First-principles data

methylated amorphous SiO2 (a model of SiOCH), with 2.8 Si-CH3 and 1.4 OH per nm², TiI4 adsorbed, 1.45 nm² cell, gas at 10 Pa by transition-state theory on r2SCAN+rVV10 (remark: not checked against measurements; one patch of a glass that a learned potential made; the slab may have a lower form) -> common logarithm of the fraction of sites occupied by the intact molecule at equilibrium at 250 °C, disregarding reactions -8.6
amorphous HfO₂ surface bearing 6.7 OH groups per nm², tetrakis(ethylmethylamido)hafnium adsorbed on a full inhibitor layer of aniline (bound by aniline + OH* → C6H6N* + H2O; 4.2 per nm²), 10 Pa gas pressure, 1.19 nm² cell by transition-state theory on r2SCAN+rVV10 (remark: not checked against measurements; crowded by its periodic images; one patch of a glass that a learned potential made; with estimated vibrations) -> common logarithm of the fraction of sites occupied by the intact molecule at equilibrium at 250 °C, disregarding reactions -9.5
pristine Ru(0001), bis(ethylcyclopentadienyl)ruthenium adsorbed on a full inhibitor layer of trimethoxy(propyl)silane (bound by Si(nPr)(OMe)3 → SiC6H15O3* + ½ H2; 1.9 per nm²), 10 Pa gas pressure, 1.57 nm² cell by transition-state theory on optB88-vdW//r2SCAN+rVV10 (remark: not checked against measurements; with estimated vibrations) -> common logarithm of the fraction of sites occupied by the intact molecule at equilibrium at 250 °C, disregarding reactions -4.8
β-phase Si₃N₄(0001) covered by 6.0 OH and 6.0 NH per nm², (cyclopentadienyl)trimethoxohafnium adsorbed, 10 Pa gas pressure, 1.50 nm² cell by transition-state theory on optB88-vdW//r2SCAN+rVV10 (remark: not checked against measurements; the slab has a lower form) -> common logarithm of the fraction of sites occupied by the intact molecule at equilibrium at 250 °C, disregarding reactions -5.5
pristine W(110), bis(ethylcyclopentadienyl)ruthenium adsorbed on a full inhibitor layer of bis(dimethylamino)dimethylsilane (bound by SiMe2(NMe2)2 → SiC4H12N* + C2H6N*; 1.3 per nm²), less one molecule per cell,, 10 Pa gas pressure, 1.48 nm² cell by transition-state theory on r2SCAN+rVV10 (remark: not checked against measurements; with estimated vibrations) -> common logarithm of the fraction of sites occupied by the intact molecule at equilibrium at 250 °C, disregarding reactions 0.0